DFT results

Task: estimate the r2SCAN+U result for FePrGe₂O₇ in P2₁/c.
Answer: modulus of rigidity (G) 57 GPa and Young modulus 152 GPa

Task: estimate the r2SCAN+rVV10 result for stannite-type SnMgCu₂S₄.
Answer: formation enthalpy -0.73 eV/atom